DFT results

With r2SCAN meta-GGA, we obtain for orthorhombic CeIr (Cmcm) a theoretical band-gap energy of 0.00 eV.